According to DFT-HSE06, a lutetium-on-hafnium substitution in monoclinic hafnium oxide (charge 0, spin 1/2, about C1 symmetry, nucleus: O with 2 Hf at 2.11 to 2.21 Å and 1 Lu at 2.25 Å, with the most spin) (remark: a lower, rearranged state exists) has a ¹⁷O isotropic hyperfine coupling constant of -43.7 MHz, a ¹⁷O anisotropic HFCC A_aniso (A∥ = A_iso + 2A_aniso) of -119 MHz, an eQV_zz/h at the ¹⁷O nucleus of -14.2 MHz, an asymmetry parameter of the electric-field-gradient (EFG) tensor of 0.09, a net spin within the atom's Voronoi cell of 0.802 electrons and a Ns↑ − Ns↓ in the atom's PAW sphere of 0.011 electrons.
According to DD-PBE0 on HSE06 geometries, a lead-on-aluminum substitution in α-alumina (charge 0, spin 1/2, about C3 symmetry, nucleus: O with 4 Al at 1.81 to 2.01 Å, 4.21 Å from the atom with the most spin, mean of 3 alike) has a ¹⁷O isotropic hyperfine coupling constant of -5.90 MHz, a ¹⁷O anisotropic HFCC A_aniso (A∥ = A_iso + 2A_aniso) of -1.35 MHz and a net spin within the atom's Voronoi cell of 0.007 electrons.
At the DD-PBE0 on HSE06 geometries level, the complex formed by interstitial oxygen and a niobium-on-zirconium substitution in m-zirconia (charge -2, spin 1/2, about C1 symmetry, nucleus: O with 2 Zr at 2.05 to 2.08 Å and 1 Nb at 2.14 Å, 2.14 Å from the atom with the most spin) shows a ¹⁷O isotropic hyperfine coupling constant of 0.55 MHz, a ¹⁷O anisotropic HFCC A_aniso (A∥ = A_iso + 2A_aniso) of -2.48 MHz, an eQV_zz/h at the ¹⁷O nucleus of 2.49 MHz and a net spin within the atom's Voronoi cell of 0.015 electrons.